Formula; Case; Functional; Remark; Result
amorphous InGaZnO4 (cooled at 270 K/ps); "O atom (bonded to 1 In and 3 Zn; to 1 In and 2 Zn without the defect; 3.32 Å from the defect) at an O vacancy (charge 0; the missing O was bonded to 2 In and 1 Ga; nearest metals In at 1.0 Å, In at 2.2 Å, Ga at 2.9 Å, Ga at 3.4 Å and Zn at 3.7 Å)"; r2SCAN; "such values missed their lab check; a learned potential made the glass; the structure isn't a minimum in HSE06"; "¹⁷O quadrupolar coupling constant C_Q 1.58 MHz; EFG asymmetry parameter η 0.78"
amorphous indium gallium zinc oxide with an atomic ratio of In:Ga:Zn = 5:1:6; "O atom (bonded to 3 In and 1 Zn; 2.58 Å from the defect) at an O vacancy holding one H (charge +1; as H on metal; the missing O was bonded to 1 In, 1 Ga and 1 Zn; nearest metals Zn at 1.8 Å, Ga at 2.0 Å, In at 2.7 Å, Zn at 3.3 Å and Zn at 3.4 Å)"; r2SCAN; "such values missed their lab check; a learned potential made the glass"; "¹⁷O quadrupolar coupling constant C_Q -1.36 MHz; EFG asymmetry parameter η 0.78"
amorphous In-Ga-O with In:Ga = 1:5; "O atom (bonded to 3 Ga; 3.05 Å from the defect) (the lower in coupling of 2 such) at an O vacancy (charge 0; the missing O was bonded to 3 Ga; nearest metals Ga at 1.5 Å, Ga at 1.6 Å, Ga at 2.3 Å, In at 3.1 Å and Ga at 3.4 Å)"; LAK on r2SCAN geometries; "such values missed their lab check; a learned potential made the glass"; ¹⁷O quadrupolar coupling constant C_Q 4.67 MHz
amorphous In-Zn-O with In:Zn = 1:3; "O atom (bonded to 1 In and 3 Zn; 3.54 Å from the defect) at an O vacancy (charge 0; the missing O was bonded to 2 In and 2 Zn; nearest metals Zn at 1.6 Å, In at 2.0 Å, Zn at 2.2 Å, In at 2.6 Å and Zn at 2.7 Å)"; r2SCAN; "such values missed their lab check; a learned potential made the glass; it may ionize in a larger cell"; "¹⁷O quadrupolar coupling constant C_Q -2.33 MHz; EFG asymmetry parameter η 0.24"
amorphous In-Ga-O with In:Ga = 1:1; "O atom (bonded to 1 In and 2 Ga; 3.74 Å from the defect) at interstitial H (charge +1; as a hydroxyl; nearest metals Ga at 2.4 Å, In at 2.6 Å, In at 2.6 Å, In at 2.9 Å and In at 3.2 Å)"; LAK on r2SCAN geometries; "such values missed their lab check; a learned potential made the glass"; ¹⁷O quadrupolar coupling constant C_Q 3.12 MHz
amorphous indium gallium zinc oxide with an atomic ratio of In:Ga:Zn = 1:3:6; "O atom (bonded to 1 Ga and 3 Zn; 3.00 Å from the defect) at interstitial H (charge -1; as H on metal; nearest metals Zn at 1.6 Å, Zn at 1.7 Å, Zn at 2.7 Å, Zn at 3.0 Å and Zn at 3.0 Å)"; HSE06 on r2SCAN geometries; "such values missed their lab check; a learned potential made the glass; usually not the lowest form at this charge; the sign means little, as η is near 1"; ¹⁷O quadrupolar coupling constant C_Q 1.72 MHz
amorphous In-Zn-O with In:Zn = 1:2; "O atom (bonded to 1 In and 3 Zn; 3.02 Å from the defect) at interstitial H (charge -1; as H on metal; nearest metals Zn at 1.6 Å, In at 2.0 Å, Zn at 2.3 Å, Zn at 2.8 Å and In at 3.3 Å)"; r2SCAN; "such values missed their lab check; a learned potential made the glass; usually not the lowest form at this charge"; "¹⁷O quadrupolar coupling constant C_Q -2.40 MHz; EFG asymmetry parameter η 0.74"
amorphous indium gallium zinc oxide with an atomic ratio of In:Ga:Zn = 2:1:1; "O atom (bonded to 2 Ga and 1 Zn; 3.49 Å from the defect) at an O vacancy (charge +2; the missing O was bonded to 2 In and 2 Ga; nearest metals In at 2.2 Å, In at 2.5 Å, Ga at 2.5 Å, Ga at 2.6 Å and In at 3.0 Å)"; HSE06 on r2SCAN geometries; "such values missed their lab check; a learned potential made the glass; includes a lasting rearrangement of the glass"; ¹⁷O quadrupolar coupling constant C_Q 4.09 MHz
amorphous In-Ga-O with In:Ga = 1:2; "O atom (bonded to 1 In and 2 Ga; 3.44 Å from the defect) (the higher in coupling of 2 such) at an O vacancy (charge +2; the missing O was bonded to 1 In and 2 Ga; nearest metals Ga at 1.7 Å, Ga at 1.9 Å, In at 2.2 Å, In at 3.2 Å and Ga at 3.5 Å)"; HSE06 on r2SCAN geometries; "such values missed their lab check; a learned potential made the glass"; ¹⁷O quadrupolar coupling constant C_Q 6.34 MHz
amorphous In-Ga-O with In:Ga = 3:1; "O atom (bonded to 1 In and 2 Ga; 3.45 Å from the defect) at interstitial H (charge -1; as H on metal; nearest metals In at 1.8 Å, In at 2.0 Å, Ga at 2.8 Å, In at 3.0 Å and Ga at 3.7 Å)"; r2SCAN; "such values missed their lab check; a learned potential made the glass; usually not the lowest form at this charge"; "¹⁷O quadrupolar coupling constant C_Q 4.91 MHz; EFG asymmetry parameter η 0.20"
amorphous In-Zn-O with In:Zn = 5:1; O atom (bonded to 3 In at 2.05 to 2.18 Å), defect-free, quenched sample 2; r2SCAN; "such values missed their lab check; a learned potential made the glass"; "¹⁷O quadrupolar coupling constant C_Q 4.24 MHz; EFG asymmetry parameter η 0.06"
amorphous indium gallium zinc oxide with an atomic ratio of In:Ga:Zn = 1:1:4; "O atom (bonded to 1 Ga and 3 Zn; 2.90 Å from the defect) at an O vacancy (charge 0; the missing O was bonded to 1 In and 3 Zn; nearest metals Zn at 1.5 Å, Zn at 1.7 Å, In at 1.9 Å, Zn at 2.5 Å and Zn at 3.6 Å)"; LAK on r2SCAN geometries; "such values missed their lab check; a learned potential made the glass"; ¹⁷O quadrupolar coupling constant C_Q -2.76 MHz
amorphous indium gallium zinc oxide with an atomic ratio of In:Ga:Zn = 4:2:3; "O atom (bonded to 2 In and 1 Ga; 3.14 Å from the defect) at an O vacancy holding one H (charge -1; as H on metal; the missing O was bonded to 1 In, 1 Ga and 2 Zn; nearest metals Zn at 1.6 Å, In at 2.0 Å, In at 2.2 Å, Zn at 2.3 Å and Ga at 3.0 Å)"; HSE06 on r2SCAN geometries; "such values missed their lab check; a learned potential made the glass; it may ionize in a larger cell; metals trap two of the electrons, and in HSE06 such forms are almost never as stable as charge +1"; ¹⁷O quadrupolar coupling constant C_Q 6.07 MHz
amorphous In-Ga-Zn oxide (In:Ga:Zn = 1:1:2); O atom (bonded to 1 In, 1 Ga and 1 Zn at 1.84 to 2.09 Å), defect-free, quenched sample 1; r2SCAN with semicore states; "such values missed their lab check; a learned potential made the glass"; ¹⁷O quadrupolar coupling constant C_Q 5.92 MHz
amorphous indium gallium zinc oxide with an atomic ratio of In:Ga:Zn = 10:1:1; "O atom (bonded to 4 In; 2.82 Å from the defect) at interstitial H (charge -1; as H on metal; nearest metals In at 1.9 Å, In at 2.3 Å, In at 2.9 Å, Ga at 3.1 Å and Ga at 3.4 Å)"; LAK on r2SCAN geometries; "such values missed their lab check; a learned potential made the glass; usually not the lowest form at this charge"; ¹⁷O quadrupolar coupling constant C_Q 2.10 MHz
amorphous indium gallium zinc oxide with an atomic ratio of In:Ga:Zn = 1:2:1; O atom (bonded to 1 In, 2 Ga and 1 Zn at 1.85 to 2.44 Å), defect-free, quenched sample 2; HSE06 on r2SCAN geometries; "such values missed their lab check; a learned potential made the glass"; ¹⁷O quadrupolar coupling constant C_Q -3.48 MHz
amorphous indium gallium zinc oxide with an atomic ratio of In:Ga:Zn = 5:1:3; O atom (bonded to 3 In and 1 Zn at 1.95 to 2.24 Å), defect-free, quenched sample 3; LAK on r2SCAN geometries; "such values missed their lab check; a learned potential made the glass"; ¹⁷O quadrupolar coupling constant C_Q 3.42 MHz
amorphous indium gallium zinc oxide with an atomic ratio of In:Ga:Zn = 2:3:1; "O atom (bonded to 3 In and 1 Zn; 3.15 Å from the defect) at an O vacancy (charge 0; the missing O was bonded to 2 In, 1 Ga and 1 Zn; nearest metals Ga at 1.6 Å, In at 1.7 Å, Zn at 2.1 Å, In at 2.5 Å and In at 3.5 Å)"; LAK on r2SCAN geometries; "such values missed their lab check; a learned potential made the glass"; ¹⁷O quadrupolar coupling constant C_Q 2.27 MHz
amorphous In-Ga-Zn oxide (In:Ga:Zn = 3:1:2); "O atom (bonded to 2 In and 2 Zn; to 2 In and 1 Zn without the defect; 3.66 Å from the defect) at interstitial H (charge +1; as a hydroxyl; nearest metals Zn at 2.4 Å, In at 2.7 Å, In at 2.7 Å, In at 2.7 Å and Ga at 3.4 Å)"; LAK on r2SCAN geometries; "such values missed their lab check; a learned potential made the glass"; ¹⁷O quadrupolar coupling constant C_Q -2.24 MHz